formula & case & theory & remark & result \\
\hline
reaction AlCpI2* → AlCpI* + I* on Al-terminated NiAl(100) & - & RPBE//rev-vdW-DF2 & an adsorbate's ring lies on the surface, and has nearly left its metal & activation barrier from the adsorbed reactant 0.09 eV \\
NO adsorbed on α-cristobalite SiO2(101) with 4.9 Si-CH3 per nm² & coverage 0.61 per nm², intact & r2SCAN+rVV10 & at best metastable, as a reacted form is lower in r2SCAN+rVV10 & shortest nonbonded distance from adsorbate N to surface O 2.89 Å; largest change in N-O bond length on adsorption 0.001 Å \\